Computed values

When an O atom (bonded to 2 In, 1 Ga and 1 Zn at 1.89 to 2.19 Å) in InGaZnO4 in the amorphous state (pristine, quenched model 1) is calculated with LAK on r2SCAN geometries (remark: such values missed their lab check; a learned potential made the glass), the ¹⁷O quadrupolar coupling constant C_Q is 2.49 MHz.